Simulation summary

r2SCAN run on Hf-Ti-Ni compound Hf2TiNi2 (space group Immm) finished: mean atoms-in-molecules (AIM) basin volume for Hf = 16.2 Å3, mean atoms-in-molecules (AIM) basin volume for Ti = 12.4 Å3, mean atoms-in-molecules (AIM) basin volume for Ni = 18.6 Å3
r2SCAN run on thallium indium chromium oxide TlInCr2O8 (space group P-3m1) finished: mean atoms-in-molecules (AIM) basin volume for Tl = 27.9 Å3, mean atoms-in-molecules (AIM) basin volume for In = 11.4 Å3, mean atoms-in-molecules (AIM) basin volume for Cr = 7.3 Å3, mean atoms-in-molecules (AIM) basin volume for O = 17.4 Å3
r2SCAN run on calcium manganese hafnium nitride CaMnHf2N4 (space group Cmcm) finished: mean atoms-in-molecules (AIM) basin volume for Ca = 12.3 Å3, mean atoms-in-molecules (AIM) basin volume for Mn = 9.6 Å3, mean atoms-in-molecules (AIM) basin volume for Hf = 10.8 Å3, mean atoms-in-molecules (AIM) basin volume for N = 14.3 Å3
r2SCAN+rVV10 run on TlInGeCl6 (space group P312) finished: mean atoms-in-molecules (AIM) basin volume for Tl = 32.7 Å3, mean atoms-in-molecules (AIM) basin volume for In = 13.7 Å3, mean atoms-in-molecules (AIM) basin volume for Ge = 16.5 Å3, mean atoms-in-molecules (AIM) basin volume for Cl = 32.7 Å3
r2SCAN+rVV10 run on KNaAsSe3 (space group Cmcm) finished: mean atoms-in-molecules (AIM) basin volume for K = 21.9 Å3, mean atoms-in-molecules (AIM) basin volume for Na = 9.7 Å3, mean atoms-in-molecules (AIM) basin volume for As = 19.9 Å3, mean atoms-in-molecules (AIM) basin volume for Se = 39.5 Å3
r2SCAN run on Y6SnGe2S3 (space group C2/m) finished: mean atoms-in-molecules (AIM) basin volume for Y = 16.1 Å3, mean atoms-in-molecules (AIM) basin volume for Sn = 38.4 Å3, mean atoms-in-molecules (AIM) basin volume for Ge = 34.1 Å3, mean atoms-in-molecules (AIM) basin volume for S = 29.7 Å3
r2SCAN run on CrNi4 (space group I4/m) finished: mean atoms-in-molecules (AIM) basin volume for Cr = 9.6 Å3, mean atoms-in-molecules (AIM) basin volume for Ni = 11.1 Å3
r2SCAN run on In-Ga-Bi compound InGa14Bi (space group Amm2) finished: mean atoms-in-molecules (AIM) basin volume for In = 24.2 Å3, mean atoms-in-molecules (AIM) basin volume for Ga = 19.2 Å3, mean atoms-in-molecules (AIM) basin volume for Bi = 30.6 Å3